Simulation summary

amorphous 5:1:3 indium-gallium-zinc oxide, O atom (bonded to 3 In and 1 Zn; 3.55 Å from the defect) at interstitial H (charge -1; as a hydroxyl; nearest metals Zn at 2.6 Å, In at 2.8 Å, In at 2.9 Å, In at 3.1 Å and In at 3.1 Å) / HSE06 on r²SCAN geometries (remark: such values missed their lab check; a learned potential made the glass; metals trap two of the electrons, and in HSE06 such forms are almost never as stable as charge +1; includes a lasting rearrangement of the glass; the sign means little, as η is near 1) / nuclear quadrupole coupling constant C_Q of ¹⁷O 2.72 MHz
OH-terminated amorphous Ta2O5 (4.7 OH nm⁻²), reaction O-H* + MoOCl4 → O-MoCl4(OH)*, surface cell area 1.27 nm² / r²SCAN+rVV10 (remark: one patch of a glass that a learned potential made; the slab has a lower form) / dTS(H–O) of the bond formed in the reaction 1.14 angstrom / dTS(Mo–O) of the bond formed in the reaction 1.76 angstrom / O–H separation at the saddle point for the bond that breaks 1.27 angstrom / lower bound for the imaginary normal-mode frequency of the first-order saddle point 460 cm^-1
the reaction hfac* + HCOOH* → Hhfac* + HCOO* on Ir(111), Hhfac: hexafluoroacetylacetone (enol), hfac: hexafluoroacetylacetonate / RPBE//rev-vdW-DF2 (remark: a lower minimum lies just before the saddle; the top lies below the separated reactants or products) / ETS − EIS, with the reactants adsorbed separately as the initial state -0.20 eV
β-silicon nitride, As atom occupying a Si lattice site, net charge +1 e / DFT-HSE06 / d(As–N) for the 4 closest N atoms 1.77 angstrom / As–N stretching force constant for the 4 nearest N neighbors 19.3 eV/Å²